Crystal  Symmetry  System  Theory  Remark  Result
Lu4Te3SO3  C2, monoclinic  -  MACE-MPA-0 (machine-learned potential)  -  volume 21.0 Å³ per atom
MgYAu2Zn2  P-3m1, trigonal  -  HSE06  -  density of states within about 0.2 eV of the Fermi level 0.380 states/eV per atom
YZrZn2  P4/mmm, tetragonal  (110) slab, 4.8 Å thick film  HSE06  -  work function 3.75 eV
alpha-MoB2  -  -  PBEsol+DMFT  -  largest lasting moment of a d shell in the paramagnet 0.140 μB; largest instantaneous moment of a d shell 1.744 μB
Zr5Al3  Fmmm  -  MACE-MPA-0 (machine-learned potential)  -  elastic Debye temperature 343.3 K
ZnTiSiO5  Cc, monoclinic  Bi_{Si} defect, 1/4 substitution  PBEsol  -  substitution energy 7.43 eV
Sc3GeTe2  C2/c  (010) surface, 6.0 Å film  r²SCAN  -  surface energy 1.40 J/m²
Pd13Te3  Fd-3m, cubic  Cl_{Te} defect (site 2 of 2), 1/6 substitution  PBEsol  -  density of states within about 0.4 eV of the Fermi level 0.640 states/eV per atom
BaGa3Al  I4mm, tetragonal  (100) slab, 11.4 Å thick film  rev-vdW-DF2  doubtful: it includes the strain energy of another functional's geometry  surface energy 0.82 J/m²
Cu5Ge  R32, rhombohedral  neutral V_{Cu} defect (next to 9 Cu and 3 Ge), 24-atom supercell  SG4  -  density of states within about 0.4 eV of the Fermi level 0.289 states/eV per atom
PbZnTe2  R3m  sheet, 2 layers  r²SCAN+D3(BJ)  -  cleavage energy 0.27 J/m²
Ca2Au2Mg3ZnGa2  C2, monoclinic  -  PBEsol  -  density of states within about 0.4 eV of the Fermi level 0.402 states/eV per atom; shear modulus (Hill average) 32.78 GPa; Young's modulus (Hill average) 82.96 GPa; highest zone-centre vibration of the computed cell 334.0 cm⁻¹; Poisson's ratio (Hill average) 0.265; longitudinal speed of sound in a polycrystal 4.100 km/s
Sr3Ca3As4P2  P-62m, hexagonal  neutral As_{P} defect, pure-element reservoirs, 36-atom supercell  r²SCAN  -  formation energy -0.07 eV
SrAg2GeS4  I222, orthorhombic  -  mBEEF  -  hole mass (harmonic mean over directions) 0.470 m_e
wolframite-type ScTaO4  P2/c  Hf substituting for Ta, 12.5% Hf  r²SCAN+D3(BJ)  -  net spin moment of the cell 1 μB; largest spin moment on one atom 0.180 μB
TiV2Si6  C222  neutral V vacancy, 36-atom cell  r²SCAN  -  density of states within about 0.4 eV of the Fermi level 0.359 states/eV per atom
ordered Mg0.5Hg0.5Te  Pmn21, orthorhombic  (100) slab, 11.5 Å thick film  HSE06  -  electron affinity 3.77 eV
Mg2AgGaS4  Fmm2, orthorhombic  -  HSE06  -  volume 22.2 Å³ per atom
RuTlOCl4  -  neutral V_{Tl} defect in a sheet, 28-atom supercell  HSE06  -  density of states within about 0.4 eV of the Fermi level 0.295 states/eV per atom
VZn7  Fm-3m, cubic  neutral Vac_{Zn} defect (next to 2 V and 10 Zn), 32-atom supercell  PBEsol  -  density of states within about 0.4 eV of the Fermi level 0.519 states/eV per atom; spin polarisation near the Fermi level -3.87 %
Zr3TiSeTe7  P3m1  neutral Zr vacancy (site 3 of 3), 36-atom cell  r²SCAN+D3(BJ)  -  density of states within about 0.4 eV of the Fermi level 0.425 states/eV per atom
Ti4AlCNO  Imm2  -  vdW-DF-C09  -  density of states within about 0.4 eV of the Fermi level 0.310 states/eV per atom
La2Ni3Pd2Au2  Fmm2, orthorhombic  -  MACE-MPA-0 (machine-learned potential)  -  volume 18.2 Å³ per atom
PbHgSn2Se4  Cccm  -  r²SCAN  -  density 7.418 g/cm³; mean distance to the nearest neighbour 2.969 Å; lattice constant a 8.428 Å; lattice constant b 12.12 Å; lattice constant c 8.428 Å; mean distance from Hg to its 6 nearest neighbours 3.018 Å